First-principles data

With GGA-PBEsol, we obtain for Si(1 1 0) surface (9.6-Å-thick slab passivated with hydrogen) a γ (relative to bulk and molecular H₂) of 0.158 J m-2. With GGA-PBE, we obtain for ordered Si₀.₅Ge₀.₅(101̄0) surface (P6₃mc) (6.8-Å-thick slab passivated with hydrogen) (remark: doubtful: it includes the strain energy of another functional's geometry) a γ (relative to bulk and molecular H₂) of 0.210 J m-2. With GGA-PBE, we obtain for the (110) surface of alpha-Sn (Fd-3m) (14.1 Å film, hydrogen-capped) a γ (relative to bulk and molecular H₂) of 0.477 J m-2. Calculations on the (001) surface of Ge (P43212) (5.3 Å film, hydrogen-capped) with GGA-PBE yield a γ (relative to bulk and molecular H₂) of 0.458 J m-2. Calculations on the (100) surface of SnSi2Ge3 (I-4m2) (6.1 Å film, hydrogen-capped) with PET-OMat-S (machine-learned potential) yield a γ (relative to bulk and molecular H₂) of 0.181 J m-2. With r²SCAN, we obtain for SnGeSi₄(0 1 0) surface (Imm2) (6.0-Å-thick slab passivated with hydrogen) a γ (relative to bulk and molecular H₂) of 0.146 J m-2. With LDA, we obtain for 4H-SiC(101̄0) surface (P6₃mc) (10.7-Å-thick slab passivated with hydrogen) (remark: doubtful: it includes the strain energy of another functional's geometry) a γ (relative to bulk and molecular H₂) of -0.305 J m-2. With LDA, we obtain for ordered Sn₀.₅Ge₀.₅(101̄0) surface (P6₃mc) (11.2-Å-thick slab passivated with hydrogen) (remark: doubtful: it includes the strain energy of another functional's geometry) a γ (relative to bulk and molecular H₂) of 0.348 J m-2. With LDA, we obtain for SnGe₅(0 0 1) surface (C2/m) (10.7-Å-thick slab passivated with hydrogen) (remark: doubtful: it includes the strain energy of another functional's geometry) a γ (relative to bulk and molecular H₂) of 0.440 J m-2. With GGA-PBE, we obtain for ordered Sn₀.₅Ge₀.₂₅Si₀.₂₅(112̄0) surface (R3m) (6.5-Å-thick slab passivated with hydrogen) a γ (relative to bulk and molecular H₂) of 0.341 J m-2. Calculations on the (11-20) surface of SiSn (P63mc) (6.3 Å film, hydrogen-capped) with r²SCAN yield a γ (relative to bulk and molecular H₂) of 0.303 J m-2. With GGA-PBEsol, we obtain for ordered Ge₀.₇₅Sn₀.₂₅(101̄0) surface (P3̄m1) (7.2-Å-thick slab passivated with hydrogen) a γ (relative to bulk and molecular H₂) of 0.329 J m-2. With rSCAN, we obtain for the (110) surface of C (Fd-3m) (12.6 Å film, hydrogen-capped) (remark: doubtful: it includes the strain energy of another functional's geometry) a γ (relative to bulk and molecular H₂) of -0.902 J m-2. Calculations on the (010) surface of Sn2SiGe3 (Cm) (8.4 Å film, hydrogen-capped) with PET-OMat-S (machine-learned potential) yield a γ (relative to bulk and molecular H₂) of 0.260 J m-2. Calculations on the (11-20) surface of Si2GeSn (R3m) (8.2 Å film, hydrogen-capped) with GGA-PBE yield a γ (relative to bulk and molecular H₂) of 0.109 J m-2. With GGA-PBEsol, we obtain for Si₃Ge₂Sn(1 0 0) surface (Imm2) (6.1-Å-thick slab passivated with hydrogen) (remark: doubtful: it includes the strain energy of another functional's geometry) a γ (relative to bulk and molecular H₂) of 0.249 J m-2. Calculations on ordered Ge₀.₂₅Si₀.₇₅(112̄0) surface (R3m) (7.8-Å-thick slab passivated with hydrogen) with PET-OMat-S (machine-learned potential) yield a γ (relative to bulk and molecular H₂) of 0.113 J m-2. With PW91, we obtain for the (11-20) surface of GeSi5 (P3m1) (5.9 Å film, hydrogen-capped) (remark: doubtful: it includes the strain energy of another functional's geometry) a γ (relative to bulk and molecular H₂) of 0.041 J m-2.